barium tantalum chromium oxide Ba₃Ta₂CrO₉ (P3̄m1) / DFT-HSE06 (remark: doubtful: it includes the strain energy of another functional's geometry) / formation energy: -2.94 eV atom⁻¹
TiPt (P4/mmm) / SCAN+rVV10 (remark: doubtful: it includes the strain energy of another functional's geometry) / formation energy: -1.17 eV atom⁻¹
BaZnInGa₂ intermetallic (Imm2) / DFT-HSE06 (remark: doubtful: it includes the strain energy of another functional's geometry) / formation energy: -0.41 eV atom⁻¹
Ga₃Al₂InSb₃As₃ (P1) / DFT-PBEsol / formation energy: -0.18 eV atom⁻¹
Sn3PbSSeTe2 (I4mm) / DFT (LDA) (remark: doubtful: it includes the strain energy of another functional's geometry) / formation energy: -0.40 eV atom⁻¹
ordered In₀.₂Ga₀.₂Al₀.₆Sb (Imm2) / PET-OMat-S (machine-learned potential) / formation energy: -0.13 eV atom⁻¹
Nb₆VPt intermetallic (I4/mmm) / DFT-PBEsol / formation energy: -0.16 eV atom⁻¹
ordered GaP₀.₂As₀.₄Sb₀.₄ (Cm) / BEEF-vdW (remark: doubtful: it includes the strain energy of another functional's geometry) / formation energy: -0.25 eV atom⁻¹
BiAsS₃ (Pnma) / vdW-DF3-opt2 (remark: doubtful: it includes the strain energy of another functional's geometry) / formation energy: -0.34 eV atom⁻¹
RaAs2O6 (P-31m) / BEEF-vdW (remark: doubtful: it includes the strain energy of another functional's geometry) / formation energy: -1.70 eV atom⁻¹
In2TeS (Pmn21) / DFT-PBEsol / formation energy: -0.36 eV atom⁻¹
BaY₃Ru intermetallic (Pmma) / DFT-HSE06 (remark: doubtful: it includes the strain energy of another functional's geometry) / formation energy: -0.25 eV atom⁻¹